DFT results

According to HSE12, Pd₃Zn intermetallic (space group Pm3̄m) (-0.75% biaxial strain in the (001) plane) has a lowest q = 0 optical phonon frequency ν_opt (minus sign if imaginary) of 124.3 1/cm.